DFT results

We ran r2SCAN+D3(BJ) on I on the Se site (I(Se)) (site 2 of 7) in V2Pt2SSe7 [Pm, #6] (1 in 14) (remark: doubtful: the average over energy may be far from the value at the Fermi level itself, and can even change the other way) and found that its density of states N(E) averaged over approximately EF ± 0.4 eV is 0.228 states/eV per atom.
When ScZrRh6 [P4/mmm] is calculated with DFT-LDA, the density of states N(E) averaged over approximately EF ± 0.4 eV is 0.978 states/eV per atom.